HoPd₂Si₂ in I4/mmm | hybrid DFT (HSE06) | average DOS within approximately ±0.2 eV of the Fermi level 0.383 states/eV per atom | DOS spin polarization near E_F -6.27 % | maximum site-projected spin moment 4.039 μ_B; vs measured: ordered moment 7.7 μB (for Ho)
CsTlBr₂ in R-3m, neutral V_Cs, simulation box of 28 atoms | DFT-PBEsol | calculated maximum bandgap in the neighbourhood of the Fermi energy 2.975 eV | calculated electronic gap between occupied and empty levels 0.000 eV
ScZr₅Ru₄ in P4/mmm, (101) face, film 12.7 angstroms in thickness | DFT (r2SCAN) | surface energy σ 2.22 J m⁻²
Sc₄ZrTaCo₆ in I4/mmm | DFT (r2SCAN) | magnetization M 0.29 μB per atom
In₃Al₂As₄Sb in Imm2 | DFT (r2SCAN) | hole conductivity effective mass (directional harmonic mean) 0.128 mₑ
Sc₂RuNi in Fm-3m, (110) face, film 6.7 angstroms in thickness | HISS | average DOS within approximately ±0.2 eV of the Fermi level 0.395 states/eV per atom
Ir3B2 in Fdd2, (010) surface, 9.0 Å film | hybrid DFT (HSE06) | calculated electronic band gap 0.00 eV
RhIn4 in P2/m, neutral In-on-Rh antisite, 30-atom cell | HSEsol | average DOS within approximately ±0.4 eV of the Fermi level 0.410 states/eV per atom
MgPd₆Ag₅ in Cmmm, (010) face, film 18.0 angstroms in thickness | hybrid DFT (HSE06) | calculated electronic band gap 0.00 eV
KBrF₄ in I4/mcm, Ba_K, 1 out of 4 | DFT (r2SCAN) | unit cell dimension a 6.210 Å | lattice parameter c 11.22 Å | average of the 8 shortest interatomic distances from the doping site 2.680 Å | volume change per atom 2.855 %
Sc₉Ga₃O₂ in P-3m1, Al_Ga (site 2 of 2), 1 out of 6 | DFT (r2SCAN) | average DOS within approximately ±0.4 eV of the Fermi level 0.837 states/eV per atom
PtPdSi₂ in P2₁/m, (010) face, film 7.1 angstroms in thickness | DFT (LDA) | average DOS within approximately ±0.2 eV of the Fermi level 0.361 states/eV per atom
τ4-FeAl₃Si₂ in Pbcn, Zn_Fe, 1 out of 4 | hybrid DFT (HSE06) (remark: doubtful: it includes the strain energy of another functional's geometry) | energy of substitution 2.29 eV
AuAg2 in Fddd, Cd substituting for Ag (next to 8 Ag and 4 Au), 1 in 16 | DFT (r2SCAN) | unit cell dimension a 5.881 Å | length of lattice vector b 5.888 Å | lattice parameter c 24.21 Å | average of the 12 shortest interatomic distances from the doping site 2.921 Å | volume change per atom 0.557 %
AgGe2As3 in Cc, (010) surface, 12.2 Å film | hybrid DFT (HSE06) | surface energy σ 0.53 J m⁻²
Rh₄Ni₃Ag in P-4m2 | DFT-PBEsol | unit cell dimension a 3.705 Å | lattice parameter c 7.445 Å | mass density 11.30 g cm⁻³ | nearest-neighbor distance averaged over all atoms 2.605 Å | mean interatomic distance between rhodium and its 12 nearest neighbouring atoms 2.616 Å
BaGeAs in P-6m2, (11-20) face, film 4.6 angstroms in thickness | DFT (r2SCAN) | average DOS within approximately ±0.2 eV of the Fermi level 0.396 states/eV per atom
Hf₃TiSe₆Te₂ in P2/m, Sb_Se (next to 3 Hf), 1 out of 24 | HSE12s | average DOS within approximately ±0.4 eV of the Fermi level 0.160 states/eV per atom
ZnInSn in F-43m, (110) face, film 18.6 angstroms in thickness | DFT-PBEsol | calculated electronic band gap 0.00 eV
Rh₂Ga₅ in P-1 | MGGAC | average DOS within approximately ±0.4 eV of the Fermi level 0.213 states/eV per atom
Pd₄Si in Fdd2, Ge_Si, 25% Ge substitution | optB88-vdW | average DOS within approximately ±0.4 eV of the Fermi level 0.483 states/eV per atom
Ir₂RhAl₃ in P4/mmm | hybrid DFT (HSE06) | average DOS within approximately ±0.4 eV of the Fermi level 0.191 states/eV per atom
Rb2GeCl4Br2 in I4/mmm, neutral Rb vacancy, 36-atom cell, from the pure elements | DFT-PBEsol | energy of formation 4.93 eV
Bi₂Se₃ in R-3c, Sb_Bi, 1 out of 12 | r2SCAN+rVV10 | calculated maximum bandgap in the neighbourhood of the Fermi energy 0.638 eV | calculated electronic gap between occupied and empty levels 0.638 eV; vs measured: undoped Bi2Se3 (tetradymite, R-3m): band gap 0.27 eV (298 K)
Ni₈PtSi₃ in P1, near pair | DFT-PBEsol (remark: doubtful: the cells may differ in a second way, such as a distortion that only some of them made, so their differences needn't come from the stated change) | pair interaction energy (negative = attractive) -0.129 eV
Mg2IrInO6 in R3, neutral In-on-Ir antisite, 40-atom cell | hybrid DFT (HSE06) (remark: not the ground state) | calculated maximum bandgap in the neighbourhood of the Fermi energy 1.801 eV | calculated electronic gap between occupied and empty levels 0.413 eV | M_tot per cell 8 μ_B | maximum site-projected spin moment 1.249 μ_B
AgZnPSO₃ in P1 | DFT-PBEsol | average distance from S to the nearest atom 2.098 Å
VCrPt₆ in P4/mmm | DFT-PBEsol | mass density 18.32 g cm⁻³ | nearest-neighbor distance averaged over all atoms 2.717 Å | mean interatomic distance between vanadium and its 12 nearest neighbouring atoms 2.723 Å | mean interatomic distance between chromium and its 12 nearest neighbouring atoms 2.742 Å
Hf10VSnSb4 in C2, Zr substituting for Hf (6-fold site), 1 in 20 | DFT (r2SCAN) | energy of substitution -0.29 eV
Fe₃Al₂ in Fdd2, (100) face, film 4.3 angstroms in thickness | HISS | calculated electronic band gap 0.00 eV
CoPd₅HfGe₄ in Amm2 | rMS-RPBEl (remark: doubtful: it includes the strain energy of another functional's geometry) | heat of formation -0.55 eV/atom
L21 NbCo₂Al, W_Nb, 1 out of 8 | DFT-PBEsol | energy of substitution 0.90 eV